DFT results

r²SCAN run on C on Si's site with added H near the interface of HfO2/SiO2 on Si0.75Ge0.25(001) strained to Si, 3.1 Å into the Si0.75Ge0.25 from interface 1, the upper (001) face of Si0.75Ge0.25 against SiO2 (remark: one site in one model; not checked against measurements) finished: binding energy (positive if bound) relative to interstitial H 6.6 Å into the Si0.75Ge0.25 (Fermi level at the VBM of Si0.75Ge0.25) = 1.12 eV, binding energy (positive if bound) relative to interstitial H 6.6 Å into the Si0.75Ge0.25 (Fermi level at mid-gap of Si0.75Ge0.25) = 1.40 eV, binding energy (positive if bound) relative to interstitial H 6.6 Å into the Si0.75Ge0.25 (Fermi level at the CBM of Si0.75Ge0.25) = 1.24 eV